DFT results

orthorhombic Mn4Zr3Ge4(012) surface [Immm, orthorhombic]
functional: DFT (r2SCAN)
surface energy: 1.73 J/m2

iridarsenite (IrAs2)
functional: Boltzmann equation in r2SCAN
share of the lattice thermal conductivity that is tunnelling between modes at 300 K by the Boltzmann equation in r2SCAN: 0.21 %
ratio of the best direction's lattice thermal conductivity to the worst's at 300 K by the Boltzmann equation in r2SCAN: 1.14
lattice thermal conductivity in its worst direction at 300 K by the Boltzmann equation in r2SCAN: 27.47 W/(m K)
mean width of the phonons, as a share of their frequency, in r2SCAN at 300 K: 0.2 %
mean lattice thermal conductivity in r2SCAN at 300 K: 29.83 W/(m K)

NbOsB [Pbam]
functional: DFT (r2SCAN)
density: 13.25 g/cm³
energy above competing phases: -24 meV/atom
cohesive energy: 7.51 eV/atom
states at Fermi level: 0.33 per eV per atom

spinel CoFe2O4 [Fd-3m]
functional: DFT (r2SCAN)
shear modulus: 68 GPa
Young's modulus: 180 GPa

hexagonal Rh6SrSi4(10-11) surface [P-6m2, hexagonal]
functional: DFT (r2SCAN)
surface energy: 1.86 J/m2

tetragonal CdLi2GeTe4 [I-42m, tetragonal]
functional: DFT (r2SCAN)
net moment: 0.00 μB/atom

cubic Co3Fe5(110) surface [Im-3m, cubic]
functional: DFT (r2SCAN)
surface energy: 2.71 J/m2

monoclinic ordered InSe0.75S0.25 [Cm, monoclinic]
functional: r2SCAN+rVV10
calculated band gap: 0.92 eV

PbTi(BO3)2 [R-3], (10-14) surface
functional: DFT (r2SCAN)
surface energy: 0.58 J/m2

tetragonal GaMg2LiSe4 [I-42m, tetragonal]
functional: DD-r2SCANH with spin-orbit coupling
calculated band gap: 4.10 eV

monoclinic Ni2LiH3P4O14 [Cc, monoclinic]
functional: r2SCAN+U
density: 3.04 g/cm³
energy above competing phases: -9 meV/atom

monoclinic Fe2Mn5 [C2/c, monoclinic]
functional: r2SCAN+DMFT at 600 K with a fixed double counting
resistivity's change with a tenth of the assumed scattering rate: 4 %
paramagnet's power factor at 600 K by DMFT: 0.0 μW/(cm K²)
paramagnet's electronic thermal conductivity at 600 K by DMFT: 14.0 W/(m K)

tetragonal In2AgLa [I4/mmm, tetragonal]
functional: DFT (r2SCAN)
shear modulus: 28 GPa
Young's modulus: 73 GPa

wurtzite-stannite MnCu2SiS4
functional: DFT (r2SCAN)
calculated least direct gap: 1.68 eV

rhombohedral AlCuS2(01-12) surface [R-3m, rhombohedral]
functional: DFT (r2SCAN)
ionization energy: 6.01 eV

MgCd2Te3 [Cc]
functional: strained cells' levels (r2SCAN, without spin-orbit coupling)
electrons' deformation potential: 4.6 eV

smirnite (Bi2O5Te)
functional: a photodiode's simulation (drift-diffusion, with HSE06's gap and AMSET on r2SCAN's bands)
photodiode bandwidth: 1.13 GHz
bandwidth-efficiency product: 1.13 GHz
saturation current density: 310.8 A/cm²
quantum efficiency at 193 nm: 100 %

orthorhombic HgAgSeF [Pmma, orthorhombic]
functional: r2SCAN with the gap of HSE06, with independent particles
highest principal refractive index at 1550 nm: 2.64

hexagonal Sb2Te [P-3m1]
functional: r2SCAN+D4
density: 6.41 g/cm³
energy above competing phases: 7 meV/atom
states at Fermi level: 0.05 per eV per atom

rhombohedral Zn2CaLi4 [R-3m, rhombohedral]
functional: DFT (r2SCAN)
shear modulus: 14 GPa
Young's modulus: 36 GPa

orthorhombic Ba2H2O [Ibam, orthorhombic]
functional: HSEsol
remark: without LO-TO splitting
top optical phonon: 833 cm-1

hexagonal ordered UGa1.5Al0.5 [P-6m2, hexagonal]
functional: DFT (r2SCAN)
density: 9.17 g/cm³
energy above competing phases: 26 meV/atom
cohesive energy: 4.17 eV/atom
states at Fermi level: 0.77 per eV per atom

monoclinic BiY3S6 [P21/m, monoclinic], temperature: 300
functional: hybrid DFT (HSE06)
lattice thermal conductivity along c at 300 K by the Boltzmann equation in HSE06: 1.35 W/(m K)

monoclinic Th4LaAs5 [C2/m, monoclinic]
functional: DFT (r2SCAN)
volume: 27.6 Å³/atom